Sr2P2O7 in C2/m, (110) surface, 17.0 Å film
functional: PBEsol
electron affinity (EA): 1.16 eV

Fe2Pd2Ni3Pt3 in P1
functional: r2SCAN
ρ: 13.49 g/cc
mean nearest-neighbour distance: 2.575 Å
a-axis length: 4.611 Å
b-axis length: 5.318 Å
unit-cell edge length c: 5.964 Å
average distance d_avg from Ni to the 12 nearest atoms: 2.654 Å